Simulation summary

TaN in P-62m, V_Ta–P complex, energetically preferred Ta site, 3 N in the coordination shell of P / RPBE on rescaled r2SCAN geometries (remark: not checked against measurements; the small cell strains the interstitial, raising its energy; includes the vacancy's move to another kind of site) / binding energy Eb between the vacancy and the P interstitial (zero-point vibrations omitted, positive if binding is favourable): 3.04 eV / energy released when the vacancy captures an interstitial P atom (positive if exothermic, with r²SCAN zero-point correction): 3.06 eV
Ti2N in P42/mnm, V_N–P complex, P coordinated by 6 Ti / PBEsol on rescaled r2SCAN geometries (remark: not checked against measurements; the lowest interstitial has a host atom off its site, which may take a high barrier to reach; in the undisturbed crystal it would dissolve less, bind to vacancies more strongly and perhaps move faster) / binding energy Eb between the vacancy and the P interstitial (zero-point vibrations omitted, positive if binding is favourable): 2.02 eV / energy released when the vacancy captures an interstitial P atom (positive if exothermic, with r²SCAN zero-point correction): 2.02 eV
MoSi2 in I4/mmm, P trapped at a vacancy of Si, P next to 5 Mo and 9 Si / r2SCAN+rVV10 on rescaled r2SCAN geometries (remark: not checked against measurements) / binding energy Eb between the vacancy and the P interstitial (zero-point vibrations omitted, positive if binding is favourable): 7.93 eV / energy released when the vacancy captures an interstitial P atom (positive if exothermic, with r²SCAN zero-point correction): 7.95 eV